Simulation summary

compound & case & functional & remark & surface-normal component of the infrared intensity per cell [km/mol] \\
\hline
bare Rh(111) & band of the antisymmetric Mo-O stretch of O bonded to Mo and Rh (one mode per cell) at the reacting site before the step MoO2Cl* → MoO2* + Cl* (earlier: MoO2Cl2 dissociates at its bond to Cl), 1.0 nm² cell & GGA-PBEsol & not checked against measurements & 0.0 \\